Calculated properties

## TlSbF6 (C2/m, #12), (001) plane strained biaxially by -1%
sX-LDA results
calculated Eg: 4.84 eV

## Sc2CoPd (P4/mmm)
DFT (r2SCAN) results
lowest Γ-point phonon frequency excluding acoustic modes (imaginary reported as negative): 132.0 1/cm

## PbHgSTe (Pmm2, #25)
Hartree-Fock+SOC results
volume: 38.3 Å³/atom

## KBrCl2 (R-3m, #166)
PET-MAD-S 1.6 (machine-learned potential) results
volume: 28.9 Å³/atom